DFT results

Q: What does B3LYP give for BeZn2S3 [#156]?
A: The calculated smallest direct gap is 4.511 eV.

Q: What does PBEsol give for zincblende CdS (ε_biax = -2.25% in the (111) plane, all other strains zero)?
A: The calculated smallest direct gap is 1.021 eV.
In the lab, unstrained CdS (zincblende, F-43m) shows a band gap of 2.4 eV (300 K, direct).

Task: estimate the HSE06@PBE result for rocksalt SrSe.
Answer: calculated smallest direct gap 3.725 eV
Experimentally, it has a smallest direct gap of 4.47 eV (NaCl type, single crystal, 2 K, direct gap at X point).

Task: estimate the HSE06@PBE result for B1 CsCl.
Answer: calculated smallest direct gap 6.351 eV
As measured, CsCl (Pm-3m) has a band gap of 8.3 eV.

Task: estimate the PBEsol result for rock-salt TlCl [Fm-3m].
Answer: calculated smallest direct gap 2.078 eV
Measurements on TlCl (Pm-3m) find a smallest direct gap of 3.42 eV.

Q: What does WC give for LiF (biaxially strained by +2% in the (111) plane)?
A: The calculated smallest direct gap is 8.426 eV.
In experiments on unstrained LiF (Fm-3m), the band gap is 13.6 eV (direct).

Q: What does LDA (VWN) give for GaAs (+1.5% [110]/[001] shear strain) (remark: doubtful: the gap is so narrow that the bands may be crossed or inverted)?
A: The calculated smallest direct gap is 0.094 eV.
As measured, unstrained GaAs (cubic, F-43m) has a band gap of 1.35 eV.

Q: What does HSE06@PBE give for rhombohedral NaN3 (+1% strain applied along the [0001] axis)?
A: The calculated smallest direct gap is 5.712 eV.

Q: What does LDA give for LiNO3 [#167]?
A: The calculated smallest direct gap is 3.333 eV.

Q: What does r2SCAN give for ScInN2 [R-3m] (+2.4% biaxial strain in the (10-10) plane, other dimensions held)?
A: The calculated smallest direct gap is 2.586 eV.

Task: estimate the SCAN result for CdTe.
Answer: calculated smallest direct gap 1.013 eV
When it is measured, the band gap is 1.49 eV (zincblende, 298 K, direct).

Task: estimate the LDA result for BeCdZnTe3 [P3m1].
Answer: calculated smallest direct gap 1.051 eV